First-principles data

We ran PBE+D3(BJ) on an InAlB2Sb4(010) slab (space group Cm) (10.1 Å film) (remark: doubtful: it includes the strain energy of another functional's geometry) and found that its γ_surf is 0.50 J/m^2. When a two-dimensional crystal of YScCl6 (space group R3) (1 layer) is calculated with PBE, the VBM depth below vacuum is 8.32 eV. When a B2 NiMn(110) slab (space group Pm-3m) (6.1 Å film) is calculated with vdW-DF2, the net magnetic moment μ is 2.17 μB/atom. We ran HSE06 on the (100) surface of tetragonal WO3 (space group P4/ncc) (7.9 Å film) and found that its computed minimum direct energy gap is 3.476 eV. Experimentally, bulk WO3 (P21/c) has a smallest direct gap of 3.5 eV (direct optical gap, photoelectrochemical).